[PBEsol] Fr2PoCl4Br2 [I4/mmm, #139]: bulk modulus = 11 GPa
[MACE-MPA-0 (machine-learned potential)] Ta5Ti3C8 [R3m]: bulk modulus = 329 GPa